With DFT (r2SCAN), we obtain for Ga2CdO4 (R3m) an elastic constant C33 of 299.3 GPa, an elastic constant C44 of 41.89 GPa, a Poisson's ratio (Hill average) of 0.367, a longitudinal speed of sound in a polycrystal of 6.119 km/s, a transverse speed of sound in a polycrystal of 2.800 km/s and an elastic Debye temperature of 417.0 K.